Simulation summary

## reconstructed amorphous SiO$_{2}$ with free OH, plus 4.1 HCl per nm², recoil ejection of SiCl2 from the surface, single trajectory, recoil energy 32.21 eV, whole SiCl$_{2}$ group kicked along the outward surface normal, 2 Si–O bonds to the surface, group's Si atom 1.29 Å below the topmost atom, 1.45 nm² cell, 0 K
r²SCAN molecular dynamics results
remark: a learned potential made the glass
m(SiCl$_{2}$) within the atomic spheres at t = 6.83 fs: 0.00 Bohr magnetons
m(SiCl$_{2}$) within the atomic spheres at t = 13.76 fs: 0.00 Bohr magnetons
m(SiCl$_{2}$) within the atomic spheres at t = 20.9 fs: 0.00 Bohr magnetons
m(SiCl$_{2}$) within the atomic spheres at t = 29.68 fs: 0.53 Bohr magnetons
m(SiCl$_{2}$) within the atomic spheres at t = 37.76 fs: 0.68 Bohr magnetons
m(SiCl$_{2}$) within the atomic spheres at t = 47.78 fs: 0.76 Bohr magnetons